diffusion of the pair of substitutional S and a vacancy on Ni sites along the Σ5 (310)[001] symmetric tilt grain boundary in fluorite NiSi2 was studied in GGA-PBEsol (remark: not checked against measurements; a path might leave an antisite behind; the defect's lowest form includes an antisite, and might come apart; a lower path may exist), where its excess migration barrier over bulk for the easiest direction equals 0.32 eV and its migration barrier in the easiest direction minus the bulk's, plus the segregation energy equals -2.33 eV.